ωB97M-V//r²SCAN+rVV10 predicts that a neutral Bi atom on As's site in bare AlAs(110) surface (lateral cell area of 1.36 nm²) (remark: r2SCAN+rVV10 missed its lab check) has a surface segregation energy from the 6th atomic layer, negative if favorable of -0.78 eV, a segregation energy from the sixth atomic layer to the second atomic layer, negative if favourable of -0.09 eV, a segregation energy from the 6th to the 3rd atomic layer, negative if favorable of -0.14 eV and a segregation energy from layer 6 to layer 4, negative if favorable of -0.02 eV.
rev-vdW-DF2//r²SCAN+rVV10 predicts that a neutral Ge atom on Ga's site in bare GaSb(110) surface (lateral cell area of 1.58 nm²) (remark: r2SCAN+rVV10 missed its lab check) has a surface segregation energy from the 6th atomic layer, negative if favorable of -0.43 eV, a segregation energy from the sixth atomic layer to the second atomic layer, negative if favourable of -0.13 eV, a segregation energy from the 6th to the 3rd atomic layer, negative if favorable of -0.12 eV and a segregation energy from layer 6 to layer 4, negative if favorable of -0.02 eV.
HSE06-D3(BJ)//r²SCAN+rVV10 predicts that a neutral P atom on Sb's site in bare InSb(110) surface (lateral cell area of 1.80 nm²) (remark: r2SCAN+rVV10 missed its lab check) has a surface segregation energy from the 6th atomic layer, negative if favorable of 0.14 eV, a segregation energy from the sixth atomic layer to the second atomic layer, negative if favourable of -0.08 eV, a segregation energy from the 6th to the 3rd atomic layer, negative if favorable of 0.06 eV and a segregation energy from layer 6 to layer 4, negative if favorable of -0.01 eV.
r²SCAN+rVV10 gives a neutral Al atom on In's site in bare InAs(110) surface (lateral cell area of 1.57 nm²) (remark: this method missed its lab check) a surface segregation energy from the 6th atomic layer, negative if favorable of 0.28 eV, a segregation energy from the sixth atomic layer to the second atomic layer, negative if favourable of -0.01 eV, a segregation energy from the 6th to the 3rd atomic layer, negative if favorable of 0.00 eV and a segregation energy from layer 6 to layer 4, negative if favorable of 0.00 eV.
HSE06-D3(BJ)//r²SCAN+rVV10 predicts that a neutral Y atom on Al's site in bare AlN(10-10) surface (lateral cell area of 1.23 nm²) (remark: r2SCAN+rVV10 missed its lab check) has a surface segregation energy from the 6th atomic layer, negative if favorable of -2.23 eV, a segregation energy from the sixth atomic layer to the second atomic layer, negative if favourable of -0.33 eV and a segregation energy from layer 6 to layer 4, negative if favorable of -0.09 eV.